DFT results

When the surface step Ru(C2H5)* + H* → Ru* + C2H6* on a Ru(0001) surface is calculated with rev-vdW-DF2 (remark: this method puts whole depositions too far uphill), the energy of reaction with all species adsorbed separately is 0.40 eV.
We ran optB88-vdW//rev-vdW-DF2 on acac(ads) + H2O(ads) → Hacac(ads) + OH(ads) on Ni(111) (Hacac: acetylacetone (enol), acac: acetylacetonate) (remark: not checked against measurements) and found that its energy of reaction with all species adsorbed separately is 0.00 eV.
When the reaction NH2* → NH* + H* on Al/Ni-terminated NiAl(110) is calculated with r²SCAN+rVV10//rev-vdW-DF2 (remark: not checked against measurements), the energy of reaction with all species adsorbed separately is -0.35 eV.
We ran RPBE//r²SCAN+rVV10 on the reaction Si(NCO)4 → Si(NCO)3* + NCO* on clean Mo(110) surface (cell footprint 1.12 nm²) (remark: not checked against measurements) and found that its final-state energy with products adsorbed, relative to reactants at infinite separation is -1.66 eV.
We ran r²SCAN+rVV10//rev-vdW-DF2 on dissociation of adsorbed CH3C(C)CH2 into CH2C(C)CH2* and H* on Al-terminated Al3Ta(110) (remark: not checked against measurements) and found that its energy of reaction with all species adsorbed separately is 0.54 eV.
When the etch step (*Si)2SiCl2 → the surface without it + SiCl2(g) (SiCl2 leaving; once the site has reacted with 1 HCl) on (2×1)-reconstructed Si(100) carrying one Cl on every dimer atom (simulation cell with a 1.18 nm² cross-section parallel to the surface) is calculated with rev-vdW-DF2//r²SCAN+rVV10 (remark: not checked against measurements; includes the strain of a crowded layer), the ΔE_rxn before desorption of the products is 1.83 eV.
When the reaction [C2H2N3]* + Ru(EtCp)2 → EtCp* + [C2H2N3]Ru(EtCp) (Ru(EtCp)2 = bis(ethylcyclopentadienyl)ruthenium) at a full inhibitor layer of 1,2,4-triazole (bound by triazole + OH* → C2H2N3* + H2O; 3.4 per nm²) on amorphous SiO2 with 4.1×10¹⁴ OH/cm² (cell footprint 1.45 nm²) is calculated with optB88-vdW//r²SCAN+rVV10 (remark: not checked against measurements; one patch of a glass that a learned potential made; the by-product is still bonded; the slab has a lower form), the energy change on going from the separated reactants to an intermediate that retains the by-product is 0.78 eV.
When the reaction [C2H5O]* + MoF6 → F* + [C2H5O]MoF5 at a full inhibitor layer of ethanol (bound by EtOH + OH* → C2H5O* + H2O; 5.4 per nm²), less one molecule per cell, on amorphous Al2O3 with 7.2×10¹⁴ OH/cm² (cell footprint 1.11 nm²) is calculated with r²SCAN+rVV10 (remark: not checked against measurements; one patch of a glass that a learned potential made; the slab has a lower form), the final-state energy with products adsorbed, relative to reactants at infinite separation is -1.72 eV and the ΔEr for non-interacting reactants going to non-interacting products is -0.81 eV.
We ran optB88-vdW//r²SCAN+rVV10 on the reaction [C4H9O3P]H* + RuCp2 → [C4H9O3P]Ru(C5H5)* + CpH (RuCp2 = bis(cyclopentadienyl)ruthenium) at a full inhibitor layer of butylphosphonic acid (bound by BuPO3H2 → PC4H10O3* + ½ H2; 5.4 per nm²), less one molecule per cell, on clean Cu(111) surface (cell footprint 1.48 nm²) (remark: not checked against measurements; the reference layer relaxed to a lower form) and found that its final-state energy with products adsorbed, relative to reactants at infinite separation is 1.74 eV and its ΔEr for non-interacting reactants going to non-interacting products is 3.23 eV.
When the reaction AlBr2* → AlBr* + Br* on W(110) is calculated with RPBE//rev-vdW-DF2 (remark: this method puts whole depositions too far uphill; a bond is so stretched that an adsorbate may be little more than its pieces), the energy of reaction with all species adsorbed separately is -0.43 eV.
When the elementary step Ta(NH3)Br2* → Ta(NH3)Br* + Br* on the N-terminated (10-11) surface of ε-phase TaN is calculated with rev-vdW-DF2 (remark: this method puts whole depositions too far uphill), the energy of reaction with all species adsorbed separately is -0.33 eV.
When the reaction Me-amd* + N2H4* → HMe-amd* + NH2NH* on Ir(111) (HMe-amd: N,N'-dimethylacetamidine, Me-amd: N,N'-dimethylacetamidinate) is calculated with optB88-vdW//rev-vdW-DF2 (remark: not checked against measurements), the energy of reaction with all species adsorbed separately is -0.09 eV.